Simulation summary

Within r²SCAN, YGe2(110) (Cmcm) (outermost layer Ge, subsurface Ge and Y) is found to have a surface formation energy of 1.10 J m-2.
BaNi2S4(010) (P21/m) (outermost layer half a plane of NiS2, subsurface BaNiS2) was studied in r²SCAN, where its surface formation energy equals 0.82 J m-2.
The (011) surface of Rb2Pt3US6 (Fmmm) (ending in 2 S over RbS) was studied in r²SCAN, where its surface formation energy equals 0.59 J m-2.
TiCrC2(0001) (P63/mmc) (outermost layer half a plane of Ti, subsurface C) was studied in r²SCAN, where its surface formation energy equals 4.05 J m-2.
BaMn3(P2O7)2(010) (P21/c) (outermost layer O (out of MnO3), subsurface PO, O, MnO2 (out of MnO3) and O) was studied in r2SCAN+U, where its surface formation energy equals 0.69 J m-2.
Within r2SCAN+rVV10, chalcostibite CuSbS2(102) (Pnma) (outermost layer S, subsurface 2 Cu) is found to have a surface formation energy of 0.53 J m-2.
Within r²SCAN, C15 NpRu2(100) (outermost layer half a plane of Np, subsurface 2 Ru) is found to have a surface formation energy of 1.90 J m-2.
SmSF(100) (P4/nmm) (outermost layer half a plane of SmSF, subsurface SmSF) was studied in r²SCAN, where its surface formation energy equals 1.04 J m-2.